First-principles data

1. Cl on the Ni site at the (101) twin boundary in MnP-type NiSi, 0.99 solute atoms/nm²: r2SCAN meta-GGA (remark: not checked against measurements; a lower structure may exist) segregation energy from the same sort of site in bulk NiSi (negative if bound) at the most stable site -2.90 eV